When Pd4PtCu3 (space group Immm, no. 71) is calculated with DFT (r2SCAN), the Pt-site Vzz is -3.49 ×10²¹ V/m² and the EFG asymmetry (Pt) is 0.27. When ZrAuZnSn (space group Pmmm) is calculated with DFT (r2SCAN), the Au-site Vzz is 18.0 ×10²¹ V/m² and the EFG asymmetry (Au) is 0.20. We ran DFT (r2SCAN) on La2Pt2Ga (space group Cmmm, no. 65) and found that its Pt-site Vzz is -38.7 ×10²¹ V/m² and its EFG asymmetry (Pt) is 0.88. We ran r2SCAN+rVV10 on Na2SrHgBr6 (space group R3, no. 146) and found that its Hg-site Vzz is 1.48 ×10²¹ V/m² and its EFG asymmetry (Hg) is 0.00. We ran r2SCAN+rVV10 on CdAu2Br8 (space group C2/c, no. 15) and found that its Au-site Vzz is 2.12 ×10²¹ V/m², its EFG asymmetry (Au) is 0.56, its absolute value of the nuclear quadrupole coupling constant of gold is 28.1 MHz and its highest NQR transition frequency for Au is 14.8 MHz. When Ni3Ir (space group Pmmn, no. 59) is calculated with DFT (r2SCAN), the Ir-site Vzz is -1.22 ×10²¹ V/m², the EFG asymmetry (Ir) is 0.63, the absolute value of the nuclear quadrupole coupling constant of iridium is 24.1 MHz and the highest NQR transition frequency for Ir is 12.8 MHz. When IrZn6 (space group Cmmm) is calculated with DFT (r2SCAN), the Ir-site Vzz is 15.1 ×10²¹ V/m², the EFG asymmetry (Ir) is 0.25, the absolute value of the nuclear quadrupole coupling constant of iridium is 298 MHz and the highest NQR transition frequency for Ir is 151 MHz. We ran DFT (r2SCAN) on SrCa2RhIn (space group P4/mmm, no. 123) and found that its Ca-site Vzz is -4.63 ×10²¹ V/m², its EFG asymmetry (Ca) is 0.11, its absolute value of the nuclear quadrupole coupling constant of calcium is 4.57 MHz and its highest NQR transition frequency for Ca is 0.977 MHz. We ran DFT (r2SCAN) on RuIr2Zn (space group P4/mmm, no. 123) and found that its Ir-site Vzz is 13.0 ×10²¹ V/m² and its EFG asymmetry (Ir) is 0.00. When Mg3NbPt4 (space group P4/mmm, no. 123) is calculated with DFT (r2SCAN), the Nb-site Vzz is 0.44 ×10²¹ V/m², the absolute value of the nuclear quadrupole coupling constant of niobium is 3.43 MHz and the highest NQR transition frequency for Nb is 0.571 MHz. When CaPdPt2 (space group R-3m, no. 166) is calculated with DFT (r2SCAN), the Pt-site Vzz is -19.3 ×10²¹ V/m² and the EFG asymmetry (Pt) is 0.64. When ScIr2PdB (space group P4/mmm, no. 123) is calculated with DFT (r2SCAN), the Ir-site Vzz is 18.4 ×10²¹ V/m² and the EFG asymmetry (Ir) is 0.96. We ran DFT (r2SCAN) on La4GaAl (space group C2/m, no. 12) and found that its Ga-site Vzz is 5.51 ×10²¹ V/m², its EFG asymmetry (Ga) is 0.43, its absolute value of the nuclear quadrupole coupling constant of gallium is 22.8 MHz, its highest NQR transition frequency for Ga is 11.7 MHz, its Al-site Vzz is 2.17 ×10²¹ V/m² and its EFG asymmetry (Al) is 0.38. We ran DFT (r2SCAN) on VPd2Pt (space group P21/m, no. 11) and found that its Pt-site Vzz is -10.1 ×10²¹ V/m² and its EFG asymmetry (Pt) is 0.75. We ran DFT (r2SCAN) on HfAuGa2 (space group P4/mmm, no. 123) and found that its Hf-site Vzz is 2.84 ×10²¹ V/m², its absolute value of the nuclear quadrupole coupling constant of hafnium is 232 MHz, its highest NQR transition frequency for Hf is 49.6 MHz, its Au-site Vzz is 18.4 ×10²¹ V/m² and its EFG asymmetry (Au) is 0.00. When La4PtCu3 (space group Pmm2, no. 25) is calculated with DFT (r2SCAN), the Pt-site Vzz is 17.7 ×10²¹ V/m² and the EFG asymmetry (Pt) is 0.91. We ran DFT (r2SCAN) on Ba4AuIn3 (space group P4/mmm) and found that its Au-site Vzz is -8.35 ×10²¹ V/m², its EFG asymmetry (Au) is 0.00, its absolute value of the nuclear quadrupole coupling constant of gold is 110 MHz and its highest NQR transition frequency for Au is 55.2 MHz. When Ba2Hg(BO3)2 (space group C2/m, no. 12) is calculated with DFT (r2SCAN), the Hg-site Vzz is 47.3 ×10²¹ V/m² and the EFG asymmetry (Hg) is 0.25. We ran DFT (r2SCAN) on Mg4AuZn (space group I422) and found that its Au-site Vzz is -10.0 ×10²¹ V/m² and its EFG asymmetry (Au) is 0.00. When Pt2MnAl (space group P4/mmm, no. 123) is calculated with DFT (r2SCAN), the Pt-site Vzz is -13.3 ×10²¹ V/m² and the EFG asymmetry (Pt) is 0.67. When SrMgPt2Zn2 (space group P-3m1, no. 164) is calculated with DFT (r2SCAN), the Pt-site Vzz is 9.85 ×10²¹ V/m² and the EFG asymmetry (Pt) is 0.00. We ran DFT (r2SCAN) on Ni2IrSn4 (space group C2/m, no. 12) and found that its Ir-site Vzz is 13.6 ×10²¹ V/m² and its EFG asymmetry (Ir) is 0.66. When LaMg2Au2Ge2 (space group R-3m, no. 166) is calculated with DFT (r2SCAN), the Ge-site Vzz is -0.57 ×10²¹ V/m², the absolute value of the nuclear quadrupole coupling constant of germanium is 2.69 MHz and the highest NQR transition frequency for Ge is 0.449 MHz. We ran DFT (r2SCAN) on La2Au (space group Pnma, no. 62) and found that its Au-site Vzz is -11.3 ×10²¹ V/m², its EFG asymmetry (Au) is 0.49, its absolute value of the nuclear quadrupole coupling constant of gold is 150 MHz and its highest NQR transition frequency for Au is 77.7 MHz. When Ti3Pt2Ga3 (space group P-62m) is calculated with DFT (r2SCAN), the Pt-site Vzz is 6.04 ×10²¹ V/m² and the EFG asymmetry (Pt) is 0.12. We ran r2SCAN+rVV10 on K8AuI3Br4 (space group R-3m) and found that its Au-site Vzz is 2.46 ×10²¹ V/m², its EFG asymmetry (Au) is 0.00, its absolute value of the nuclear quadrupole coupling constant of gold is 32.6 MHz and its highest NQR transition frequency for Au is 16.3 MHz. We ran DFT (r2SCAN) on Ba2Ca3Mg2 (space group Cmmm, no. 65) and found that its Ba-site Vzz is 3.10 ×10²¹ V/m², its EFG asymmetry (Ba) is 0.65, its absolute value of the nuclear quadrupole coupling constant of barium is 17.7 MHz, its highest NQR transition frequency for Ba is 9.45 MHz, its Mg-site Vzz is 0.10 ×10²¹ V/m² and its EFG asymmetry (Mg) is 0.42. We ran r2SCAN+rVV10 on OsOCl2 (space group Immm, no. 71) and found that its Os-site Vzz is -35.6 ×10²¹ V/m², its EFG asymmetry (Os) is 0.20, its absolute value of the nuclear quadrupole coupling constant of osmium is 741 MHz and its highest NQR transition frequency for Os is 373 MHz. When Pt2Cu3 (space group C2/m, no. 12) is calculated with DFT (r2SCAN), the Pt-site Vzz is -3.87 ×10²¹ V/m² and the EFG asymmetry (Pt) is 0.58. When Ca2Ir2Ga3 (space group C2/m, no. 12) is calculated with DFT (r2SCAN), the Ir-site Vzz is -27.6 ×10²¹ V/m² and the EFG asymmetry (Ir) is 0.53. We ran DFT (r2SCAN) on Ca2Pt2Ge3 (space group Cmcm, no. 63) and found that its Pt-site Vzz is -14.1 ×10²¹ V/m² and its EFG asymmetry (Pt) is 0.45. When Ag2Au2Sb (space group P4/mbm, no. 127) is calculated with DFT (r2SCAN), the Au-site Vzz is 5.60 ×10²¹ V/m², the EFG asymmetry (Au) is 0.48, the absolute value of the nuclear quadrupole coupling constant of gold is 74.0 MHz and the highest NQR transition frequency for Au is 38.4 MHz.